r2SCAN+rVV10 run on Mg₃MnTe₄ in P4̄m2 finished: largest local moment = 4.37 μB, volume magnetization μ_0M = 0.00 T, energy by which FM order is favored over the best competing order = -53 meV per magnetic atom
DFT (r2SCAN) run on Ir₄CuB₃(016) surface in Pmmm finished: E_surf = 2.25 J/m²
DFT (r2SCAN) run on Sc₂Ni₁₂P₇ in P6̄ finished: magnetic moment per atom = 0.00 Bohr magnetons per atom
r2SCAN+rVV10 run on Sn4SeS3 in Pm finished: mass density = 5.34 g cm⁻³, energy above the lowest-energy combination of other phases = 4 meV per atom, E_coh = 3.73 eV atom⁻¹
r2SCAN+U run on ZnNi₉O₁₀ in P1̄ finished: bulk elastic modulus = 211 GPa
DFT (r2SCAN) run on Ca3AsN in Pnma finished: magnetic moment per atom = 0.00 Bohr magnetons per atom
DFT (r2SCAN) run on TiN(100) surface (remark: on (100), next to N and Ti) finished: DFT-r2SCAN reaction barrier for H₂ dissociation from the adsorbed molecular precursor = 0.90 eV, H₂ dissociation barrier starting from the gas-phase molecule at the r2SCAN level = 0.815 eV, r2SCAN final-state (FS) energy of H₂ split into neighbouring adsorbates = 0.74 eV, r²SCAN transition state energy for dissociative chemisorption of H₂ = 0.82 eV
r2SCAN+rVV10 run on CdIn₄Sb₄S in Cm finished: bulk elastic modulus = 47 GPa